Computed values

[DFT (r2SCAN)] orthorhombic Nb3Ti3Ge4 (space group Amm2): a = 3.515 Å, unit-cell edge length b = 9.604 Å, lattice parameter c = 9.659 Å
[DFT-PBEsol] orthorhombic PdIrCa2N2 (space group Pmmm): atomic volume = 16.3 Å³ per atom
[SevenNet-0 (machine-learned potential)] monoclinic GaBiO3 (space group P21/c): enthalpy of formation = -1.54 eV/atom
[DFT (r2SCAN)] orthorhombic B5P2AsSb2 (space group Imm2), germanium at the antimony position (Ge_Sb) (site 1 of 2), 1 out of 10: a = 3.418 Å, unit-cell edge length b = 3.415 Å, lattice parameter c = 24.48 Å, doped-site bond distance d_avg, averaged over the 4 nearest neighbours = 2.088 Å, per-atom volume change ΔV/V_0 = -1.185 %
[HISS] tetragonal Ti2GeO6 (space group P42/mnm), (0 0 1) face, 13.2 Å slab: E_vac − E_CBM = 3.64 eV
[DFT-PBEsol] monoclinic GaNi6Fe5 (space group C2/m): atomic volume = 10.9 Å³ per atom
[rev-vdW-DF2] tetragonal MoW8 (space group I4/mmm), neutral missing tungsten atom (v_W) (next to 2 Mo and 6 W), 27-site supercell, μ_W at the W-rich limit (remark: doubtful: it includes the strain energy of another functional's geometry): formation enthalpy = 3.54 eV
[hybrid DFT (HSE06)] monoclinic Co2P2O7 (space group C2/m), (1 1 0) face, 15.0 Å slab: valence band maximum below the vacuum level = 7.73 eV
[DFT (LDA)] tetragonal Ga2CuHf2 (space group P4/mbm) (remark: doubtful): DOS near E_F (about ±0.2 eV) = 0.420 states/eV per atom
[r2SCAN+SOC] trigonal MnLaSbO6 (space group P312): magnetic moment per atom = 0.33 μB per atom
[MACE-MPA-0 (machine-learned potential)] trigonal Ga2In2AsSb3 (space group P3m1) (remark: without LO-TO splitting): highest optical phonon frequency at Γ = 210 cm-1
[r2SCAN+D3(BJ)] SnSe5 (space group C2/m), sheet, 4 layers: cleavage energy = 0.37 J/m2
[DFT (LDA)] monoclinic AuPS2 (space group Pm): direction-averaged hole mass m_h (harmonic mean) = 0.754 m_e
[hybrid DFT (HSE06)] Ti2Al3 (space group I4/mmm), (100) surface, 8.3 Å film: computed band-gap energy = 0.00 eV
[BEEF-vdW] trigonal In6NiMgSr2 (space group P-3m1), (10-10) face, 12.0 Å slab (remark: doubtful: it includes the strain energy of another functional's geometry): surface energy γ = 0.49 J/m2
[MS-PBEl] tetragonal PtIr2Fe (space group I-4m2), (1 0 0) face, 7.6 Å slab: DOS near E_F (about ±0.2 eV) = 0.946 states/eV per atom, near-E_F spin polarization = -11.94 %, max. atomic spin moment m_s = 3.217 μB
[DFT-PBEsol] tetragonal Ga9In2Mg (space group P4/mmm): a = 4.104 Å, lattice parameter c = 13.63 Å
[DFT (LDA)] MoTe2 (space group P63mc), sheet, 2 layers: valence band maximum below the vacuum level = 5.16 eV [observed: MoTe2 (P63/mmc): ionisation energy 4.9 eV ((0001) face, photoemission)]
[optB88-vdW] tetragonal Ir2TaScCa (space group I-4m2), (1 0 0) face, 6.5 Å slab: DOS near E_F (about ±0.2 eV) = 1.010 states/eV per atom
[DFT-PBEsol] monoclinic PdCsBr3 (space group C2/m): enthalpy of formation = -1.06 eV/atom
[DFT (r2SCAN)] HfTi3Si2C6 (space group P3m1), Ta substituting for Hf, 1 in 4: net μ_spin per cell = 1 μB, max. atomic spin moment m_s = 0.054 μB
[PET-OMAD-S (machine-learned potential)] tetragonal NbTi (space group I4/mmm), (1 1 0) face, 14.7 Å slab: surface energy γ = 1.97 J/m2
[N12] tetragonal HfCuP2 (space group P4/nmm), (1 0 0) face, 10.6 Å slab (remark: doubtful: it includes the strain energy of another functional's geometry): surface energy γ = 1.63 J/m2
[DFT-PBEsol] KRh2P2 (space group I4/mmm), (100) surface, 3.9 Å film: work function φ = 4.39 eV
[optPBE-vdW] AlTa2C MAX phase (space group P63/mmc), tin at the aluminum position (Sn_Al), 1 out of 8: DOS near E_F (about ±0.4 eV) = 0.341 states/eV per atom
[rSCAN] In4Se3S, sheet (remark: doubtful): valence band maximum below the vacuum level = 6.31 eV
[DFT-PBEsol] Co6BSn2 (space group Fm-3m): lowest zone-center optical phonon frequency (negative if imaginary) = 106.5 cm-1
[DFT-PBEsol] melilite-type CuBa2Ge2O7, (1 0 0) face, 8.5 Å slab: valence band maximum below the vacuum level = 4.05 eV
[PBEsol+DMFT] GaMo2C MAX phase (space group P63/mmc), (10-10) face, 5.3 Å slab: highest long-lived on-site d-electron moment in the paramagnetic (PM) phase = 0.236 μB, largest equal-time local magnetic moment of any d shell = 1.805 μB, quasiparticle mass enhancement factor m*/m_b = 1.158
[SevenNet-l3i5 (machine-learned potential)] BaSr5ZrO8 (space group Immm): S-wave velocity of the polycrystalline material = 3.225 km s⁻¹, Debye temperature from elastic wave velocities = 403.4 K
[OFR2] tetragonal CoLaGeN (space group P4/nmm): DOS near E_F (about ±0.4 eV) = 0.470 states/eV per atom
[rVV10] InPbClI2 (space group Cmcm), sheet, 1 layer: E_vac − E_CBM = 3.60 eV